In-Ga-O in the amorphous phase (In:Ga at. ratio 1:2), H atom (of a hydroxyl; nearest O at 1.002 and 1.64 Å; its O has Ga at 1.90 Å (which has 4 O), Ga at 1.95 Å (5 O)) at interstitial H (charge +1; as a hydroxyl; nearest metals Ga at 2.2 Å, Ga at 2.4 Å, Ga at 2.5 Å, In at 2.9 Å and Ga at 3.3 Å) by HSE06 on r²SCAN geometries (remark: such values missed their lab check, which had only other elements; a learned potential made the glass) => nuclear quadrupole coupling constant C_Q of ²H 0.186 MHz, EFG asymmetry parameter η 0.01
a-InGaZnO (In:Ga:Zn = 2:1:2), H atom (neighbours Zn at 1.64 Å (which has 3 O), In at 2.10 Å (4 O), In at 2.28 Å (5 O); nearest O at 2.71 and 2.74 Å) at an O vacancy holding two H (charge 0; as two H on metals; the missing O was bonded to 3 In and 1 Zn; nearest metals In at 2.0 Å, Zn at 2.1 Å, In at 2.2 Å, In at 2.3 Å and Zn at 3.6 Å) by HSE06 on r²SCAN geometries (remark: such values missed their lab check, which had only other elements; a learned potential made the glass) => nuclear quadrupole coupling constant C_Q of ²H 0.060 MHz, EFG asymmetry parameter η 0.33
a-InGaZnO (In:Ga:Zn = 3:1:1), H atom (neighbours In at 1.90 Å (which has 5 O), In at 2.00 Å (5 O); nearest O at 2.51 and 2.57 Å) at interstitial H (charge -1; as H on metal; nearest metals In at 1.9 Å, In at 2.0 Å, Zn at 2.7 Å, Ga at 2.9 Å and In at 3.4 Å) by HSE06 on r²SCAN geometries (remark: such values missed their lab check, which had only other elements; a learned potential made the glass; usually not the lowest form at this charge) => nuclear quadrupole coupling constant C_Q of ²H 0.038 MHz, EFG asymmetry parameter η 0.64
non-crystalline InGaZnO₄, H atom (of a hydroxyl; nearest O at 0.967 and 2.15 Å; its O has Ga at 1.91 Å (which has 4 O), Ga at 2.12 Å (5 O)) at interstitial H (charge -1; as a hydroxyl; nearest metals Ga at 2.6 Å, Ga at 2.7 Å, In at 2.9 Å, Ga at 3.0 Å and Ga at 3.4 Å) by LAK on r²SCAN geometries (remark: such values missed their lab check, which had only other elements; a learned potential made the glass; metals trap two of the electrons, and in HSE06 such forms are almost never as stable as charge +1; includes a lasting rearrangement of the glass) => nuclear quadrupole coupling constant C_Q of ²H 0.293 MHz, EFG asymmetry parameter η 0.05
a-InGaZnO (In:Ga:Zn = 1:2:1), H atom (neighbours Ga at 1.58 Å (which has 4 O), Ga at 2.20 Å (4 O); nearest O at 2.39 and 2.66 Å) at an O vacancy with one H 3.5 Å away (charge -1; as H on metal; the missing O was bonded to 1 In and 2 Ga; the metals nearest to the vacant site are In at 1.5 Å, Ga at 1.7 Å, In at 2.6 Å, Ga at 2.9 Å and Ga at 3.2 Å) by HSE06 on r²SCAN geometries (remark: such values missed their lab check, which had only other elements; a learned potential made the glass; metals trap two of the electrons, and in HSE06 such forms are almost never as stable as charge +1) => nuclear quadrupole coupling constant C_Q of ²H 0.079 MHz, EFG asymmetry parameter η 0.06
In-Zn-O in the amorphous phase (In:Zn at. ratio 2:1), H atom (neighbours In at 1.84 Å (which has 5 O), In at 1.96 Å (5 O); nearest O at 2.72 and 2.77 Å) at interstitial H (charge -1; as H on metal; nearest metals In at 1.8 Å, In at 2.0 Å, Zn at 2.9 Å, Zn at 3.1 Å and In at 3.4 Å) by LAK on r²SCAN geometries (remark: such values missed their lab check, which had only other elements; a learned potential made the glass; usually not the lowest form at this charge) => nuclear quadrupole coupling constant C_Q of ²H 0.069 MHz, EFG asymmetry parameter η 0.07
amorphous In-Ga oxide (In:Ga = 1:1), H atom (of a hydroxyl; nearest O at 0.975 and 1.79 Å; its O has Ga at 1.95 Å (which has 5 O), In at 2.16 Å (5 O)) at interstitial H (charge +1; as a hydroxyl; nearest metals Ga at 2.4 Å, Ga at 2.4 Å, In at 2.8 Å, In at 2.9 Å and Ga at 3.0 Å) by HSE06 on r²SCAN geometries (remark: such values missed their lab check, which had only other elements; a learned potential made the glass; includes a lasting rearrangement of the glass) => nuclear quadrupole coupling constant C_Q of ²H 0.264 MHz, EFG asymmetry parameter η 0.03
In-Zn-O in the amorphous phase (In:Zn at. ratio 1:5), H atom (neighbours Zn at 1.80 Å (which has 3 O), In at 1.91 Å (4 O); nearest O at 3.01 and 3.05 Å) at an O vacancy holding one H (charge +1; as H on metal; the missing O was bonded to 1 In and 3 Zn; nearest metals In at 2.0 Å, Zn at 2.1 Å, Zn at 2.3 Å, Zn at 3.1 Å and Zn at 3.2 Å) by LAK on r²SCAN geometries (remark: such values missed their lab check, which had only other elements; a learned potential made the glass) => nuclear quadrupole coupling constant C_Q of ²H 0.035 MHz, EFG asymmetry parameter η 0.84
a-InGaZnO (In:Ga:Zn = 1:4:1), H atom (neighbours In at 1.84 Å (which has 5 O), Zn at 1.92 Å (3 O); nearest O at 2.73 and 2.75 Å) at an O vacancy holding one H (charge -1; as H on metal; the missing O was bonded to 1 In, 2 Ga and 1 Zn; nearest metals Zn at 2.1 Å, In at 2.2 Å, Ga at 2.2 Å, Ga at 2.8 Å and Zn at 3.1 Å) by r²SCAN (remark: such values missed their lab check, which had only other elements; a learned potential made the glass; it may ionize in a larger cell; metals trap two of the electrons, and in HSE06 such forms are almost never as stable as charge +1) => nuclear quadrupole coupling constant C_Q of ²H 0.048 MHz, EFG asymmetry parameter η 0.20
a-InGaZnO (In:Ga:Zn = 1:1:4), H atom (neighbours Ga at 1.63 Å (which has 3 O), Zn at 1.80 Å (3 O); nearest O at 2.83 and 2.89 Å) at an O vacancy holding two H (charge +2; as one H on metal and a hydroxyl; the missing O was bonded to 1 In, 1 Ga and 2 Zn; nearest metals Ga at 1.9 Å, Zn at 2.0 Å, In at 2.6 Å, Ga at 3.3 Å and Zn at 3.5 Å) by LAK on r²SCAN geometries (remark: such values missed their lab check, which had only other elements; a learned potential made the glass; the structure isn't a minimum in HSE06) => nuclear quadrupole coupling constant C_Q of ²H 0.065 MHz, EFG asymmetry parameter η 0.44